Q: What does DFT (PBEsol) give for trigonal In2AlN3 (P-3m1, No. 164) (shear strain of +1.5% between the [0001] and [11-20] directions)?
A: The average nearest-neighbour interatomic distance is 2.187 angstrom, the minimum distance from N to its nearest neighbors is 2.112 angstrom and the longest N bond length in the first coordination shell is 2.322 angstrom.

Q: What does PBEsol+SOC give for C15 YAl2?
A: The electronic density of states near the Fermi level (within about 0.2 eV) is 0.600 states/eV per atom.